Calculated properties

Task: estimate the r²SCAN result for Ag3LaGa2O6 in C2/m (remark: doubtful: the cell and its end members may not have kept one structure).
Answer: E_mix (ref. AgGaO₂ and AgLaO₂, both R3̄m) 91.47 meV atom⁻¹